{"compound": "GaGeSb", "space_group": "P-3m1", "method": "DFT-HSE06", "remark": "without LO-TO splitting", "highest optical phonon frequency at Γ [cm^-1]": 256}
{"compound": "Y2Ni2Ga", "space_group": "Immm", "system": "(001) plane strained biaxially by +1.5%", "method": "DFT-PBEsol", "remark": "without LO-TO splitting", "highest optical phonon frequency at Γ [cm^-1]": 195}
{"compound": "TiNb2WN4", "space_group": "P3m1", "method": "PET-OMAD-S (machine-learned potential)", "remark": "without LO-TO splitting", "highest optical phonon frequency at Γ [cm^-1]": 617}
{"compound": "InGaPAs", "space_group": "P3m1", "system": "-1.6% biaxial strain in the (10-10) plane", "method": "DFT-r2SCAN", "remark": "without LO-TO splitting", "highest optical phonon frequency at Γ [cm^-1]": 375}
{"compound": "KNa2P", "space_group": "R3m", "method": "PET-MAD-S 1.6 (machine-learned potential)", "remark": "without LO-TO splitting", "highest optical phonon frequency at Γ [cm^-1]": 241}
{"compound": "ordered Mg0.25Zn0.75S0.5Te0.5", "space_group": "R3m", "method": "DFT-r2SCAN", "remark": "without LO-TO splitting", "highest optical phonon frequency at Γ [cm^-1]": 331}
{"compound": "Fe6Al3VSi2", "space_group": "Cmmm", "system": "+1.6% uniaxial deformation along [001], cell otherwise fixed", "method": "DFT-PBEsol", "remark": "without LO-TO splitting", "highest optical phonon frequency at Γ [cm^-1]": 388}
{"compound": "Ti2Ag", "space_group": "I4/mmm", "system": "-1% [001] uniaxial strain", "method": "EAM (force field)", "remark": "without LO-TO splitting", "highest optical phonon frequency at Γ [cm^-1]": 244}